Calculated properties

HfCl4 adsorbed on a full inhibitor layer of CF3C2H4SH (bound by CF3C2H4SH → C3H4SF3* + ½ H2; 6.1 per nm²) on bare W(110) slab (1.48 nm² surface unit cell, gas-phase pressure of 10 Pa) was studied in transition-state theory on optB88-vdW//r2SCAN+rVV10 (remark: not checked against measurements; with estimated vibrations), where its log10 θeq of the intact molecule at 250 °C, neglecting reactions equals -9.2.
Within optB88-vdW//r2SCAN+rVV10, the reaction Al(iBu)3 → C12H26Al* + H* (by C-H scission; Al(iBu)3 = triisobutylaluminium) at a full inhibitor layer of aniline (bound by aniline → C6H6N* + ½ H2; 5.4 per nm²) on bare Cu(111) slab (1.48 nm² supercell) (remark: not checked against measurements; a surface atom is drawn up, over an unknown barrier; an unconfirmed saddle) is found to have a ΔETS (vs. separated reactants) of 1.09 eV, an Ea from the adsorbed state of 2.03 eV and a TS energy on the inhibited surface relative to that on the uninhibited surface, each at its best site of 1.70 eV.
The reaction [C6H6N]* + InMe3 → Me* + [C6H6N]InMe2 (InMe3 = trimethylindium) at a full inhibitor layer of aniline (bound by aniline + OH* → C6H6N* + H2O; 4.2 per nm²) on amorphous HfO2 with 6.7 OH per nm² (1.19 nm² cell, gas at 10 Pa) was studied in transition-state theory on HSE06-D3(BJ)//r2SCAN+rVV10 (remark: not checked against measurements; one patch of a glass that a learned potential made; with estimated vibrations), where its log₁₀ of the net reaction rate per surface site (s⁻¹) at 150 °C, side reactions ignored equals -17.7, its log₁₀ of the net reaction rate per surface site (s⁻¹) at 250 °C, side reactions ignored equals -14.9 and its log₁₀ of the net reaction rate per surface site (s⁻¹) at 350 °C, side reactions ignored equals -13.0.
Within transition-state theory on r2SCAN+rVV10, the reaction [C2H5O]* + HfCl4 → Cl* + [C2H5O]HfCl3 at a full inhibitor layer of ethanol (bound by EtOH → C2H5O* + ½ H2; 6.7 per nm²) on clean TiN(100) surface (1.78 nm² surface unit cell, gas-phase pressure of 10 Pa) (remark: not checked against measurements; from a constrained structure, not a true saddle; the constraint may raise the top; with estimated vibrations) is found to have a log10 of the pre-exponential factor for the reaction from the adsorbed state in s⁻¹ at 250 °C of 11.6 and a log10 of the forward rate constant from the adsorbed state (s⁻¹) at 250 °C of -3.5.
Triisobutylaluminium adsorbed on a full inhibitor layer of (dimethylamino)trimethylsilane (bound by SiMe3(NMe2) → SiC5H14N* + ½ H2; 1.9 per nm²), less one molecule per cell, on bare Ru(0001) (1.57 nm² cell, gas at 10 Pa) was studied in transition-state theory on optB88-vdW//r2SCAN+rVV10 (remark: not checked against measurements; with estimated vibrations), where its log10 θeq of the intact molecule at 250 °C, neglecting reactions equals 0.0.
Within rev-vdW-DF2//r2SCAN+rVV10, the reaction AlHMe2 → AlC2H6* + H* (AlHMe2 = hydridodimethylaluminium) on amorphous SiO2 with 4.1 OH per nm² (1.45 nm² cell) (remark: not checked against measurements; one patch of a glass that a learned potential made; the slab has a lower form) is found to have an energy change of reaction from isolated reactants to adsorbed products of -2.06 eV.
Within rev-vdW-DF2//r2SCAN+rVV10, the reaction [C4H7O]* + Hf(NMe2)4 → NMe2* + [C4H7O]Hf(NMe2)3* (Hf(NMe2)4 = tetrakis(dimethylamido)hafnium) at a full inhibitor layer of butanal (bound by butanal → C4H7O* + ½ H2; 5.4 per nm²) on bare Pt(111) (1.67 nm² cell) (remark: not checked against measurements; a structure isn't fully relaxed; from a constrained structure, not a true saddle; the reference layer relaxed to a lower form) is found to have a ΔETS (vs. separated reactants) of 2.95 eV and an Ea from the adsorbed state of 3.48 eV.
Within transition-state theory on rev-vdW-DF2//r2SCAN+rVV10, the reaction N-H* + MoCl5 → N-MoCl4* + HCl at a full inhibitor layer of phenol (bound by phenol → C6H5O* + H*; 1.7 per nm²), less one molecule per cell, on a-Si3N4 with an areal density of 4.3 per nm² for NH2 and 4.3 per nm² for NH (1.16 nm² surface unit cell, gas-phase pressure of 10 Pa) (remark: not checked against measurements; its edge-sharing tetrahedra may be unusually reactive; one patch of a glass that a learned potential made; the slab has a lower form; with estimated vibrations) is found to have a log10 of the back-reaction rate constant in s⁻¹ at 400 °C of 9.7 and a log10 of the reactive sticking coefficient at 400 °C of -1.0.
The reaction CoCp(CO)2 → Co(C5H5)(CO)* + CO* (CoCp(CO)2 = dicarbonyl(cyclopentadienyl)cobalt) on bare Co(0001) slab (0.84 nm² supercell) was studied in optB88-vdW//r2SCAN+rVV10 (remark: r2SCAN+rVV10 missed its lab check on barriers), where its Ea from the adsorbed state equals 0.10 eV and its ΔETS (vs. separated reactants) equals -2.34 eV.
Within transition-state theory on optB88-vdW//r2SCAN+rVV10, the reaction C2H5S* → C2H5* + S* at a full inhibitor layer of diethyl disulfide (bound by Et2S2 → 2 C2H5S*; 2.6 per nm²) on bare Mo(110) slab (1.54 nm² supercell) (remark: r2SCAN+rVV10 missed its lab check on layers' densities and losses; the loss may only thin the layer; the product can fall back, so it assumes a further step that takes 1 s; the products may lie far above their lowest places; with estimated vibrations) is found to have a log₁₀ of the net reaction rate per surface site (s⁻¹) at 150 °C, side reactions ignored of 7.6, a log₁₀ of the net reaction rate per surface site (s⁻¹) at 250 °C, side reactions ignored of 6.2, a log₁₀ of the net reaction rate per surface site (s⁻¹) at 350 °C, side reactions ignored of 5.2 and a log₁₀ of the net reaction rate per surface site (s⁻¹) at 450 °C, side reactions ignored of 4.4.